DFT results

Within DD-PBE0, chlorine incorporated in place of oxygen in an amorphous oxide of In, Ga and Zn in the atomic ratio 10:1:1 (at an O site originally bonded to Ga at 1.86 Å, In at 2.18 Å, In at 2.24 Å, In at 2.28 Å, Fermi level at the conduction band minimum, against ½Cl2 and ½O2) (remark: a learned potential made the glass; not checked against measurements; one site in one model; the ion has left its site, so it's more like an interstitial near a neutral vacancy; includes a lasting rearrangement of the glass) is found to have a formation energy (charge -1) of 2.41 eV.
Y-doped tetragonal (P42/nmc) HfO2 with Y on 6.25% of cation sites and compensating vacancies on 1.56% of O sites (clamped to the polar phase's (111) plane at -3% biaxial strain, in its own lowest orientation, one quasi-random Hf30Y2O63 cell) was studied in DFT (r2SCAN) (remark: not checked against measurements; the tetragonal cell is distorted, and is tetragonal only on average), where its mean optical permittivity equals 4.52.
Ti(CH3)F3* → TiF3* + CH3* on the Al-terminated γ-TiAl (110) surface was studied in harmonic transition-state theory on RPBE//rev-vdW-DF2 (remark: may include the slab's own magnetism), where its log10 of the backward rate constant in s⁻¹ (300 °C, per site at unit coverages) equals 8.0.
the cyclo[CCCHCHCH](a) → CCHCHCHC(a) step on a NiAl(110) slab with mixed Al–Ni termination was studied in rev-vdW-DF2 (remark: not checked against measurements), where its reaction energy (each species adsorbed separately) equals -0.09 eV.
Mg at the Al Σ3 (111)[1-10] symmetric tilt GB (fcc) (one solute atom per 0.83 nm²) was studied in DFT (r2SCAN) (remark: this method missed its lab check), where its segregation energy from a substitutional site in bulk Al (negative if bound) (most stable site) equals -0.03 eV.
lithium adatom on free-standing monolayer hexagonal BN was studied in hybrid DFT (HSE06) (remark: such sites, shapes and spins missed their lab check), where its net spin moment (charge +1) equals 0.0 μB, its distance from the Li atom to its nearest neighbour, N (charge +1) equals 2.20 Å, its Bader charge of the Li atom (charge +1) equals 0.92 e, its net spin moment (charge 0) equals 1 μB, its distance from the Li atom to its nearest neighbour, N (charge 0) equals 4.18 Å and its Bader charge of the Li atom (charge 0) equals 0.05 e.
A C atom (in CH3Cl2Si; bonded to 3 H and Si) of reacted SiMeCl3 (split into CH3Cl2Si (on O) and Cl (with no bond to the surface)) on amorphous Al2O3 bearing 7.2 OH groups per square nanometer (coverage 0.90 per nm²) was studied in HSE06 ΔSCF on r²SCAN+rVV10 geometries (remark: not checked against measurements; one small patch, and a learned potential made the glass; the surface is metastable, as it has a lower form; other products may be lower), where its core-level C 1s binding-energy shift (relative to C bonded to 3 H and Si in gaseous SiMeCl3) equals -1.30 eV.
Within ωB97M-V//r²SCAN+rVV10, the etch step (*O)SiF3 + HF(g) → *OH + SiF4(g) (HF breaking the last Si-O back bond, with a neighbouring group of the surface as the proton's relay; once the site has reacted with 1 HF) on α-quartz SiO2(0001) with 9.7 geminal silanols per nm² (1.44 nm² cell) (remark: not checked against measurements) is found to have an adsorption energy before reaction (negative if bound) of -0.50 eV, a reaction energy (from the separated reactants to the separated products) of -0.17 eV, a reaction energy (from the separated reactants to the adsorbed products, before desorption) of -0.58 eV and a desorption energy of the gaseous product of 0.41 eV.
Within r²SCAN-D4//ωB97X-D3(BJ), the gas-phase dissociative ionization e⁻ + ZnMe2(NHMe2) → ZnMe2 + HNMe2⁺ + 2 e⁻ (remark: not checked against measurements) is found to have a thermochemical threshold energy at 0 K of 8.35 eV.
a slab model of the tetragonal ZrO2 (110) surface (P42/nmc, free-standing, 6 cation layers) (indexed on a 3.6 × 3.6 × 5.2 Å cell, with 2 × (O added as a peroxide) on each face per 26 Å² cell) was studied in r²SCAN+rVV10 (remark: the same calculation in HSE06 missed its lab check; the k-mesh can miss a band edge), where its ionisation energy (from the bulk band edge, mean of both faces) equals 8.43 eV.
Within ωB97X-D3(BJ), the gas-phase Al(C2H5)3 + AlH3 ligand-exchange product complex before dissociation into AlH(C2H5)2 and AlH2(C2H5) (singlet) is found to have a Al-C distance (bond that the reaction breaks) of 3.79 Å, a Al-C Mayer bond order (bond that the reaction breaks) of 0.00, a Al-H distance (bond that the reaction breaks) of 1.73 Å, a Al-H Mayer bond order (bond that the reaction breaks) of 0.48, a Al-H distance (bond that the reaction forms) of 1.75 Å and a Al-H Mayer bond order (bond that the reaction forms) of 0.46.
The ligand transfer F* + SiCl4 → Cl* + SiFCl3, which hands Cl to a top Ti atom (originally bonded to 4 O and 2 F) on fluorinated anatase TiO2(101), with 10.3 F per nm² (1.16 nm² cell) was studied in ωB97M-V//r²SCAN+rVV10 (remark: r2SCAN+rVV10 missed its lab check on barriers), where its activation barrier (from the adsorbed state) equals 1.48 eV, its transition-state energy (relative to the separated reactants) equals 1.11 eV, its reverse barrier (from the adsorbed products) equals 1.76 eV and its overall barrier (largest rise from any state to a later one, desorption included) equals 1.48 eV.